DFT (PBE) predicts that cubic ordered Mg0.75Cd0.25F2 (Pm-3m, no. 221) has an ε(0) of 12.7.

In experiments on unstrained AlF3 (R-3c), the static permittivity is 6. DFT (PBEsol) gives alpha-AlF3 (R-3c) (+3% biaxial strain in the (0001) plane) an ε(0) of 4.8.

r²SCAN+D4 predicts that cubic perovskite rubidium cadmium fluoride has an ε(0) of 11.6.

DFT (PBE) gives rhombohedral cesium hexafluorobismuthate (R-3, no. 148) (ε_biax = +1% in the (0001) plane) an ε(0) of 6.1.

In the lab, unstrained AlAs (zincblende, F-43m) shows a static permittivity of 10.1 (298 K). DFT (PBE) gives zinc-blende AlAs (F-43m) (-4.5% biaxial strain in the (110) plane) an ε(0) of 11.3.

DFT (PBEsol) gives rhombohedral NaLiZrMoO6 (R3, no. 146) (same cell size and shape as NaLiTiMoO6) an ε(0) of 43.0.

r2SCAN meta-GGA predicts that rosiaite-type lead metaantimonate (ε_biax = +0.8% in the (10-10) plane) has an ε(0) of 17.2.

In the lab, unstrained SiC (4H, P63mc) shows a static permittivity of 9.7 (300 K). DFT (PBEsol) predicts that 4H-SiC (P63mc) (+0.8% uniaxial strain along [1-100]) has an ε(0) of 10.7.

DFT (PBE) gives tetragonal ordered KCl0.5Br0.5 (P4/mmm, no. 123) (pressure: 1.5 GPa) an ε(0) of 5.0.

In the lab, La2O3 (P-3m1) shows a static permittivity of 30 (approximate). PBE+D3(BJ)-ATM gives A-lanthanum oxide an ε(0) of 27.6.

DFT (PBEsol) gives trigonal Y2InN3 (P-3m1, no. 164) an ε(0) of 42.9.

r2SCAN meta-GGA predicts that tetragonal K2HF (P4/mmm, no. 123) (+3% (110) biaxial strain, out-of-plane dimension fixed) has an ε(0) of 8.0.

DFT (PBEsol) gives rhombohedral B4AlNAs4 (R3m, no. 160) (remark: doubtful) an ε(0) of 10.6.

Experiment gives ZrTiO4 (Pbcn) a static permittivity of 42. DFT (PBE) gives ZrTiO4 (P21212) (remark: doubtful) an ε(0) of 110.6.

DFT (PBEsol) gives trigonal potassium tellurite (P-3, no. 147) (ε_biax = -3% in the (0001) plane) an ε(0) of 6.9.

PBE+D3(BJ) gives hexagonal tungsten disulfide (P63/mmc, no. 194) (uniaxial strain ε = +3% along [11-20]) an ε(0) of 11.9.